DFT results

When tetragonal Nb1 Pd1 Zr2 (space group P4/mmm) is calculated with r2SCAN, the theoretical energy gap is 0.00 eV.
We ran r2SCAN on rhombohedral In2 S1 Si1 (space group R-3m) and found that its theoretical energy gap is 0.00 eV.
We ran r2SCAN on orthorhombic Ag3 S2 Te2 V1 (space group Cmm2) and found that its theoretical energy gap is 0.56 eV.
When cubic Al6 O12 Sr4 Te1 (space group I-43m) is calculated with PBEsol+D3(BJ), the theoretical energy gap is 2.76 eV.